Simulation summary

h-boron nitride (space group P6_3/mmc, hexagonal), Si–Al defect pair (Si_{B}–Al_{B}), at the measured lattice, charge -1, atom: N with 1 B at 1.40 Å, 1 Si at 1.72 Å and 1 Al at 1.74 Å, 1.7 Å from the defect | r²SCAN ΔSCF (remark: such values missed their lab check) | EB(N 1s) − EB(N 1s, perfect crystal) -2.66 eV | initial-state component of the nitrogen 1s XPS chemical shift, referenced to the defect-free host -2.44 eV | final-state relaxation contribution to the N 1s BE shift from the perfect-lattice value -0.22 eV
the gas-phase protolysis Hf(OH)3I + H2O → Hf(OH)4 + HI | CCSD(T)//ωB97X-D3(BJ) (remark: the same calculation in ωB97M-V missed its lab check on activation energies; the saddle lies below the separated products; its basis overbinds saddles with such heavy atoms, so the barrier is probably too low) | ΔH‡(298 K) relative to separated reactants on the singlet surface 21.1 kJ mol⁻¹
perovskite CaTiO3:Ga,Ta (1 Ga_Ti + 1 Ta_Ti per 8 f.u.), zero-stress geometry in P1, lowest-energy atomic arrangement found, axes chosen so that apc ≤ bpc ≤ cpc | DFT (PBEsol) (remark: the same calculation in PBEsol on the r2SCAN+rVV10 structure missed its lab check) | optical dielectric constant ε_opt (E ∥ a) 5.75 | electronic dielectric constant ε∞ along b 5.81 | clamped-ion dielectric constant in the c direction 5.72
amorphous In-Zn oxide (In:Zn = 1:3), O atom (neighbours Zn at 1.87 Å (which has 4 O), Zn at 1.88 Å (4 O), Zn at 1.93 Å (4 O); 2.94 Å from the defect) at an O vacancy (charge 0; the missing O was bonded to 2 In and 1 Zn; nearest metals In at 2.0 Å, In at 2.1 Å, Zn at 2.6 Å, Zn at 2.8 Å and Zn at 3.4 Å), 1 eV broadening, energy scale calibrated to ZnO's measured peak | r²SCAN with half a core hole (remark: such values missed their lab check; a learned potential made the glass; it may ionize in a larger cell) | O K-edge absorption threshold (taken at a cross-section of 0.25 Mb) 531.42 eV | O K-edge XAS centroid (528–548 eV) 539.09 eV | O K-edge NEXAFS peak position (1st of 4) 534.0 eV | O K-edge NEXAFS peak energy (2nd peak out of 4) 536.0 eV | energy of the 3rd of 4 peaks in the O K-edge XAS spectrum 542.6 eV | energy position of peak 4 of 4 in the O K-edge X-ray absorption near-edge structure 546.4 eV
surface reaction cyclo[C(CH2CH3)CH2CH2CH2CH2]* → cyclo[C(CH2CH3)CH2CH2CH2CH]* + H* over the Al-terminated (100) plane of NiAl | optB88-vdW//rev-vdW-DF2 (remark: the same calculation in rev-vdW-DF2 missed its lab check) | barrier height from the adsorbed reactant to the transition state 0.98 eV
t-phase ZrO2 (P42/nmc) doped with 6.25% V (cation-site basis) and 3.12% N (anion-site basis), fully relaxed, single Zr30V2O62N2 SQS | DFT (PBEsol) (remark: not checked against measurements) | mean optical dielectric constant 5.81
cobalt metal (Co) (space group Fm-3m, cubic), (301) facet, stepped surface with (100) terraces, unreconstructed | DFT (PBEsol) (remark: not checked against measurements) | vacuum work function 4.45 eV; vs lab value: Co (fcc, Fm-3m): work function 5 eV
germanium (100) surface in the 2×1 reconstruction with one chlorine atom bonded to each dimer atom, surface Ge atom (bonded to Cl and 2 Ge, and to O of the adsorbate; 1.0 Å below the adsorbate-free surface's top heavy atom) beside reacted RuO4 (inserted into a surface bond), coverage 0.78 × 10¹⁴ cm⁻² | r²SCAN on r²SCAN+rVV10 geometries (remark: other products may be lower) | Bader effective charge of germanium in the ground state 1.06 e | Bader charge of Ge with the core hole (hole charge included) 0.97 e